DFT results

BaZnO2(10-10) (P3121) covered by BaF2(110) (Fm-3m) was studied in r²SCAN+rVV10, where its interface separation energy equals 1.03 J/m^2, its shortest distance across the interface equals 1.94 angstrom and its dipole potential step across the interface equals -0.289 eV.
Within r²SCAN+rVV10, Fm-3m TiN(100) on P63/mmc Nb2AlC(0001) is found to have an interface separation energy of 3.06 J/m^2, a shortest distance across the interface of 2.18 angstrom and a junction contact potential of -1.92 eV.